{"formula": "Mg2BeCd2HgSe6", "sg": "#6", "xc": "GGA-PBEsol", "E_form [eV/atom]": -0.71}
{"formula": "MgSn2Sb2", "sg": "R-3m", "xc": "OFR2", "E_form [eV/atom]": -0.11}
{"formula": "Ca2ScIn9", "sg": "#139", "xc": "SevenNet-l3i5 (machine-learned potential)", "E_form [eV/atom]": -0.33}
{"formula": "Ti2PBi", "sg": "P63/mmc", "xc": "HSE06", "remark": "doubtful: it includes the strain energy of another functional's geometry", "E_form [eV/atom]": -0.85}
{"formula": "SrCuGe", "sg": "P63/mmc", "xc": "r²SCAN", "E_form [eV/atom]": -0.47}
{"formula": "TaNbN2", "sg": "Cm", "xc": "r²SCAN", "E_form [eV/atom]": -0.94}
{"formula": "Li7Pt2", "sg": "#162", "xc": "LDA", "remark": "doubtful: it includes the strain energy of another functional's geometry", "E_form [eV/atom]": -0.27}
{"formula": "Co4ZnAl3", "sg": "#123", "xc": "r²SCAN", "E_form [eV/atom]": -0.39}